scalar-relativistic LDA run on an isolated pair of neutral Mn and I atoms, lowest electronic state found, head-on collision, by centre-of-mass energy (remark: not checked against measurements) finished: r_min(E = 1000 eV) = 0.617 angstrom, r_min(E = 3000 eV) = 0.4414 angstrom
scalar-relativistic MP2 run on isolated neutral Rb–Cd diatomic system, lowest state identified, atoms colliding head-on, vs. initial relative kinetic energy (remark: not checked against measurements) finished: r_min(E = 1 eV) = 2.692 angstrom, r_min(E = 3 eV) = 2.290 angstrom, r_min(E = 10 eV) = 1.846 angstrom, r_min(E = 30 eV) = 1.501 angstrom, r_min(E = 100 eV) = 1.176 angstrom, r_min(E = 300 eV) = 0.923 angstrom
scalar-relativistic MP2 run on isolated neutral Ne–Nb diatomic system, lowest state identified, atoms colliding head-on, vs. initial relative kinetic energy (remark: not checked against measurements) finished: r_min(E = 1 eV) = 1.960 angstrom, r_min(E = 3 eV) = 1.727 angstrom, r_min(E = 10 eV) = 1.463 angstrom, r_min(E = 30 eV) = 1.199 angstrom, r_min(E = 100 eV) = 0.903 angstrom, r_min(E = 300 eV) = 0.679 angstrom
scalar-relativistic ωB97M-V run on isolated neutral O–I diatomic system, lowest state identified, atoms colliding head-on, vs. initial relative kinetic energy (remark: not checked against measurements) finished: r_min(E = 1000 eV) = 0.4744 angstrom, r_min(E = 3000 eV) = 0.3073 angstrom
scalar-relativistic Hartree-Fock run on an isolated pair of neutral Na and Xe atoms, lowest electronic state found, head-on collision, by centre-of-mass energy (remark: not checked against measurements; the basis may hold a barely bound electron too tightly) finished: r_min(E = 3000 eV) = 0.3504 angstrom
scalar-relativistic Hartree-Fock run on isolated neutral Mo–Tl diatomic system, lowest state identified, atoms colliding head-on, vs. initial relative kinetic energy (remark: not checked against measurements; lacks spin-orbit coupling, which matters here) finished: r_min(E = 1 eV) = 2.469 angstrom, r_min(E = 3 eV) = 2.218 angstrom, r_min(E = 10 eV) = 1.901 angstrom, r_min(E = 30 eV) = 1.596 angstrom, r_min(E = 100 eV) = 1.262 angstrom
scalar-relativistic MP2 run on isolated neutral Mn–Fe diatomic system, lowest state identified, atoms colliding head-on, vs. initial relative kinetic energy (remark: not checked against measurements) finished: r_min(E = 1 eV) = 1.975 angstrom, r_min(E = 100 eV) = 0.887 angstrom, r_min(E = 300 eV) = 0.696 angstrom, r_min(E = 1000 eV) = 0.512 angstrom, r_min(E = 3000 eV) = 0.3549 angstrom
scalar-relativistic CCSD(T) run on an isolated pair of neutral Kr and Ag atoms, lowest electronic state found, head-on collision, by centre-of-mass energy (remark: not checked against measurements) finished: r_min(E = 1 eV) = 2.313 angstrom, r_min(E = 3 eV) = 2.017 angstrom, r_min(E = 10 eV) = 1.711 angstrom, r_min(E = 30 eV) = 1.438 angstrom, r_min(E = 100 eV) = 1.148 angstrom, r_min(E = 300 eV) = 0.911 angstrom